HSE06 with a spin-orbit shift predicts that monolayer Bi$_2$Se$_3$ stacked on monolayer MoSe$_2$ has a computed band gap of MoSe$_2$ of 1.795 eV and a computed band gap of Bi$_2$Se$_3$ of 0.792 eV.

HSE06 with a spin-orbit shift predicts that monolayer BiOBr stacked on monolayer SnSe$_2$ has a computed band gap of SnSe$_2$ of 1.452 eV and a computed band gap of BiOBr of 3.008 eV.

HSE06 with a spin-orbit shift gives monolayer Bi$_2$Te$_3$ stacked on monolayer phosphorene a computed band gap of phosphorene of 1.554 eV and a computed band gap of Bi$_2$Te$_3$ of 0.439 eV.

HSE06 with a spin-orbit shift gives monolayer BiTeI stacked on monolayer HfNCl a computed band gap of HfNCl of 3.373 eV and a computed band gap of BiTeI of 0.974 eV.

HSE06 with a spin-orbit shift gives GeBi2Te4 on BiTeCl (remark: unreliable, as it has next to no gap) a computed band gap of BiTeCl of 1.337 eV and a computed band gap of GeBi$_2$Te$_4$ of 0.532 eV.

HSE06 with a spin-orbit shift gives monolayer BiClTe stacked on monolayer GaSe a computed band gap of GaSe of 2.983 eV and a computed band gap of BiClTe of 1.337 eV.

HSE06 with a spin-orbit shift predicts that monolayer PbI$_2$ stacked on monolayer PtO$_2$ has a computed band gap of PtO$_2$ of 3.463 eV and a computed band gap of PbI$_2$ of 2.450 eV.

HSE06 with a spin-orbit shift gives monolayer BiOI stacked on monolayer GaGeTe a computed band gap of GaGeTe of 1.585 eV and a computed band gap of BiOI of 1.938 eV.

HSE06 with a spin-orbit shift gives monolayer PbI$_2$ stacked on monolayer MoSe$_2$ a computed band gap of MoSe$_2$ of 1.795 eV and a computed band gap of PbI$_2$ of 2.450 eV.

HSE06 with a spin-orbit shift gives monolayer WSSe stacked on monolayer PbI$_2$ a computed band gap of PbI$_2$ of 2.450 eV and a computed band gap of WSSe of 1.904 eV.

HSE06 with a spin-orbit shift gives monolayer PbI$_2$ stacked on monolayer Bi$_2$Te$_2$Se a computed band gap of Bi$_2$Te$_2$Se of 0.506 eV and a computed band gap of PbI$_2$ of 2.450 eV.

HSE06 with a spin-orbit shift predicts that monolayer HfS$_3$ stacked on monolayer Bi$_2$Te$_2$S has a computed band gap of Bi$_2$Te$_2$S of 0.576 eV and a computed band gap of HfS$_3$ of 1.937 eV.